With r2SCAN+rVV10, we obtain for trigonal ordered TiS1.5Te0.5 in P3m1, no. 156 (remark: without LO-TO splitting) a highest optical phonon frequency at Γ of 379 cm-1.
Calculations on tetragonal Co2HfSi2 in I4/mmm, no. 139 (-0.75% biaxial strain in the (100) plane) with HSE06 (remark: without LO-TO splitting) yield a highest optical phonon frequency at Γ of 547 cm-1.
Calculations on tetragonal As2CdSn in P-4m2, no. 115 with r2SCAN (remark: without LO-TO splitting) yield a highest optical phonon frequency at Γ of 225 cm-1.
With EAM (force field), we obtain for trigonal Au2MoPt2 in P-3m1, no. 164 (+2% uniaxial strain along [1-100]) (remark: without LO-TO splitting) a highest optical phonon frequency at Γ of 189 cm-1.
Calculations on rhombohedral CNTiV in R3m, no. 160 (at 7.5 GPa) with r2SCAN (remark: without LO-TO splitting) yield a highest optical phonon frequency at Γ of 738 cm-1.
With PBEsol, we obtain for rhombohedral AlCuTe2 in R3m, no. 160 (remark: without LO-TO splitting) a highest optical phonon frequency at Γ of 362 cm-1.
With PET-OMAD-S (machine-learned potential), we obtain for tetragonal Cu2InPd2Sn in I4mm, no. 107 (+1.6% biaxial strain in the (110) plane) (remark: without LO-TO splitting) a highest optical phonon frequency at Γ of 208 cm-1.
Calculations on Cd3ZnTe4 in Amm2 (-3% uniaxial strain along [100]) with bond-order (force field) (remark: without LO-TO splitting) yield a highest optical phonon frequency at Γ of 227 cm-1.